formula & space group & case & theory & remark & result \\
\hline
AuAlZn & P4/mmm, no. 123 & 2 + 2 superlattice & r2SCAN & - & near-Fermi-level density of states (DOS, window half-width ≈ 0.4 eV) 0.318 states/eV per atom \\
YPt$_{2}$Pb & P6$_{3}$/mmc, no. 194 & - & PET-OMat-S (machine-learned potential) & - & mean atomic volume 22 A^3/atom \\
UCo$_{2}$Ni$_{2}$Sn & Imm2, no. 44 & 1 + 1 superlattice & LDA & - & near-Fermi-level density of states (DOS, window half-width ≈ 0.4 eV) 1.450 states/eV per atom \\
Ba2MoWO8 & P2/c & 2 + 2 superlattice & TASK & doubtful & conduction-band effective mass 3.47 m_e \\
BaGa$_{3}$Al & I4mm, no. 107 & - & PBEsol & - & near-Fermi-level density of states (DOS, window half-width ≈ 0.4 eV) 0.288 states/eV per atom \\
ZrNbVMn & Pmma & 2 + 2 superlattice & PBEsol & - & near-Fermi-level density of states (DOS, window half-width ≈ 0.4 eV) 1.000 states/eV per atom \\
SrLiCuO$_{2}$ & Imma, no. 74 & 1 + 1 superlattice & MACE-MPA-0 (machine-learned potential) & - & mean atomic volume 14 A^3/atom \\
Pb2Bi2S5 & - & sheet, two layers, turned 180°, S over S & TASK & - & E$_{vac}$ − E$_{VBM}$ 6.4 eV \\
Zr$_{2}$Sn$_{2}$S$_{5}$Se$_{2}$Te & P3m1, no. 156 & 2 + 2 superlattice & rev-vdW-DF2 & - & formation energy from the elements -0.9 eV/atom \\
Y3PSb2 & I4/mmm & - & PET-OMAD-S (machine-learned potential) & - & shear modulus (VRH average) 41.15 GPa; Young's modulus E in the Hill approximation 103.0 GPa; C11 118.2 GPa; C12 67.02 GPa; C13 19.27 GPa; C33 173.1 GPa \\
Sr$_{2}$MgZnP$_{2}$F$_{2}$ & P2$_{1}$/m, no. 11 & 2 + 2 superlattice & PBEsol & - & mean atomic volume 19 A^3/atom \\
VAu$_{2}$ & C2/m, no. 12 & - & LAK & - & near-Fermi-level density of states (DOS, window half-width ≈ 0.4 eV) 0.747 states/eV per atom \\
Mg$_{4}$Ta$_{2}$Pd$_{3}$Pt$_{3}$ & Pmma, no. 51 & 2 + 2 superlattice & HSE06 & - & calculated band gap 0.0 eV \\
Mn$_{2}$VSi & F$\bar{4}$3m, no. 216 & - & PBEsol+SOC & doubtful & near-Fermi-level density of states (DOS, window half-width ≈ 0.4 eV) 1.351 states/eV per atom; maximum local spin moment 1.600 μ_B; maximum absolute m$_{orb}$ over all atomic sites 0.004 μ_B \\
FrCsPtH$_{2}$ & I4mm, no. 107 & 1 + 1 superlattice & vdW-DF2 & - & calculated band gap 1.2 eV \\
Rb$_{2}$Zn$_{2}$AsP & P$\bar{6}$m2, no. 187 & 1 + 1 superlattice & HSE06 & - & calculated band gap 1.1 eV \\
Na2TiCrSe4 & P2/m & - & r2SCAN & - & formation energy from the elements -1.2 eV/atom \\
CrFeIrPt & Pmm2, no. 25 & 2 + 2 superlattice & PBEsol & not the ground state; doubtful & formation energy from the elements -0.2 eV/atom \\
Zn2Cd2S2SeTe & C2 & 1 + 1 superlattice & PBEsol & - & strong-absorption onset (α = 10 μm⁻¹) 2.531 eV; reflectance at 589 nm 25.92 %; index of refraction n for 589 nm light 3.049; extinction coefficient k at 589 nm 0.262; index of refraction n for 193 nm light 2.034; extinction coefficient k at 193 nm 2.046 \\
Co$_{4}$NiPt & P2$_{1}$/m, no. 11 & 4 + 4 superlattice & EAM (force field) & - & mean atomic volume 12 A^3/atom \\
HfZrO4 & P21 & 2 + 2 superlattice & HSE06 & - & mass density 8.234 g/cc; ⟨d$_{NN}$⟩ 2.070 Å; cell parameter a 5.182 Å; lattice constant b 3.761 Å; lattice constant c 6.906 Å; lattice angle β of the conventional cell 90.01 degrees \\
AgScS$_{2}$ & I$\bar{4}$2d, no. 122 & - & TASK & - & calculated band gap 2.6 eV \\
Fe6RuIr & P-6m2 & 1 + 1 superlattice & SevenNet-0 (machine-learned potential) & - & mean atomic volume 12 A^3/atom \\
Ta3Ti3Ge2 & R32 & 1 + 1 superlattice & PBEsol & - & near-Fermi-level density of states (DOS, window half-width ≈ 0.4 eV) 1.218 states/eV per atom \\